Crystal & Symmetry & Case & Functional & Remark & Result \\
\hline
Ti3Au2In & P4/mmm & - & TASK & - & density of states within about 0.4 eV of the Fermi level 0.643 states/eV per atom; spin polarisation near the Fermi level 17.76 %; largest spin moment on one atom 1.182 μB \\
ScCoAl$_5$ & No. 123 & substitutional gold on the cobalt site, 1 in 4 & TM & - & density of states within about 0.4 eV of the Fermi level 0.321 states/eV per atom \\
ordered Zr$_{0.5}$Ti$_{0.5}$VN$_2$ & No. 166 & substitutional boron on the nitrogen site (next to 3 Ti and 3 Zr), 12.5% B & hybrid DFT (HSE06) & - & density of states within about 0.4 eV of the Fermi level 0.329 states/eV per atom \\
Mg3Pd4Sb & R-3m & - & r2SCAN+D3(BJ)-ATM & - & density of states within about 0.4 eV of the Fermi level 0.283 states/eV per atom \\
Sc$_3$Ru$_2$Cu & No. 123 & - & r2SCAN+rVV10+SOC & - & density of states within about 0.4 eV of the Fermi level 0.522 states/eV per atom \\
InTe & Fm-3m & Ta substituting for In, 1 in 16 & optB86b-vdW & - & density of states within about 0.4 eV of the Fermi level 0.451 states/eV per atom \\
Hf$_3$ZrN$_3$ & No. 160 & substitutional carbon on the nitrogen site (site 3 of 3), 1 in 12 & hybrid DFT (HSE06) & - & density of states within about 0.4 eV of the Fermi level 0.364 states/eV per atom \\
PtPdNi2 & R-3m & Co substituting for Ni (next to 9 Ni and 3 Pd), 6.25% Co & DFT (r2SCAN) & - & density of states within about 0.4 eV of the Fermi level 1.020 states/eV per atom; spin polarisation near the Fermi level -44.35 %; net spin moment of the cell 16.91 μB; largest spin moment on one atom 2.124 μB \\
Sc$_8$Si$_4$CN & No. 65 & - & DFT (r2SCAN) & - & density of states within about 0.4 eV of the Fermi level 0.523 states/eV per atom; energy of mixing from Sc4Si2N and Sc4Si2C in the I4/mmm structure -1.674 meV/atom \\
Nb$_2$TiVS$_8$ & No. 65 & - & optB86b-vdW+U & - & density of states within about 0.4 eV of the Fermi level 0.593 states/eV per atom \\
Nb$_2$PdSi$_2$ & No. 127 & substitutional titanium on the niobium site, 1 in 12 & DFT (r2SCAN) & - & density of states within about 0.4 eV of the Fermi level 0.525 states/eV per atom \\
Ti$_3$Mo$_2$Si$_3$ & No. 38 & substitutional tin on the silicon site (site 4 of 4), 16.7% Sn & hybrid DFT (HSE06) & - & density of states within about 0.4 eV of the Fermi level 0.455 states/eV per atom \\
TaVFe4 & F-43m & Ni substituting for Fe, 1 in 16 & DFT (r2SCAN) & - & density of states within about 0.4 eV of the Fermi level 0.761 states/eV per atom; spin polarisation near the Fermi level 21.44 %; largest spin moment on one atom 2.487 μB \\
TiNbO$_4$ & No. 8 & - & DFT (r2SCAN) & doubtful: the result may have an error that comes from the set-up or the analysis & density of states within about 0.4 eV of the Fermi level 0.487 states/eV per atom \\
PdTa$_2$Te$_6$ & No. 12 & neutral tantalum vacancy, 27-atom cell & r2SCAN+rVV10 & - & density of states within about 0.4 eV of the Fermi level 0.388 states/eV per atom \\
Ti$_4$AuGa$_3$ & No. 123 & - & DFT (r2SCAN) & - & density of states within about 0.4 eV of the Fermi level 0.725 states/eV per atom \\
MoAl$_4$ & No. 8 & substitutional silver on the molybdenum site (11-fold site), 1 in 6 & r2SCAN+SOC & - & density of states within about 0.4 eV of the Fermi level 0.237 states/eV per atom \\
W5Si3 & C2/c & - & mBEEF & - & density of states within about 0.4 eV of the Fermi level 0.584 states/eV per atom \\
NbRhSi & No. 62 & - & optB88-vdW & - & density of states within about 0.4 eV of the Fermi level 0.441 states/eV per atom \\
Ta$_3$W$_5$ & No. 229 & - & DFT (PBEsol) & - & density of states within about 0.4 eV of the Fermi level 0.534 states/eV per atom; shear modulus (Hill average) 110.0 GPa; Young's modulus (Hill average) 291.7 GPa; elastic constant C11 445.8 GPa; elastic constant C12 196.2 GPa; elastic constant C44 101.1 GPa \\
Pd$_2$AuZn & No. 123 & substitutional mercury on the gold site, 1 in 8 & DFT (r2SCAN) & - & density of states within about 0.4 eV of the Fermi level 0.246 states/eV per atom \\
PdCu$_4$ & No. 12 & - & DFT (r2SCAN) & - & density of states within about 0.4 eV of the Fermi level 0.306 states/eV per atom \\
Sr2ZnHg2Al & P-6m2 & - & hybrid DFT (HSE06) & - & density of states within about 0.4 eV of the Fermi level 0.482 states/eV per atom \\
Ta$_2$Re$_2$W$_3$ & No. 8 & - & DFT (r2SCAN) & - & density of states within about 0.4 eV of the Fermi level 0.468 states/eV per atom; energy of mixing from Ta2W5 and Ta2Re5 in the C2/m structure -56.21 meV/atom \\
HfTa$_4$CN$_3$ & No. 8 & - & DFT (PBEsol) & - & density of states within about 0.4 eV of the Fermi level 0.371 states/eV per atom; energy of mixing from HfTa4N4 and HfTa4C4 in the I4/m structure -2.879 meV/atom \\
Fe$_3$Pt$_4$Cu & No. 123 & substitutional chromium on the iron site (site 1 of 2), 16.7% Cr & LDA (VWN) & doubtful & density of states within about 0.4 eV of the Fermi level 0.817 states/eV per atom; spin polarisation near the Fermi level -33.28 %; net spin moment of the cell 13.95 μB; largest spin moment on one atom 2.876 μB \\
Ti$_3$ZnN & No. 166 & - & DFT (r2SCAN) & - & density of states within about 0.4 eV of the Fermi level 0.674 states/eV per atom \\
Mn & No. 225 & substitutional iron, 1 in 27 & hybrid DFT (HSE06) & doubtful: the cell isn't fully relaxed & density of states within about 0.4 eV of the Fermi level 0.704 states/eV per atom \\
Sc$_4$PSe$_2$S & No. 10 & - & hybrid DFT (HSE06) & - & density of states within about 0.4 eV of the Fermi level 0.349 states/eV per atom \\
YCu$_6$Ga$_6$ & No. 12 & neutral gallium vacancy (site 2 of 3), 26-atom cell & DFT (r2SCAN) & - & density of states within about 0.4 eV of the Fermi level 0.309 states/eV per atom \\
Sc$_3$Si$_2$ & No. 127 & neutral silicon vacancy, 30-atom cell & DFT (r2SCAN) & - & density of states within about 0.4 eV of the Fermi level 0.846 states/eV per atom \\
ZrNbCN & No. 156 & - & DFT (PBEsol) & - & density of states within about 0.4 eV of the Fermi level 0.225 states/eV per atom \\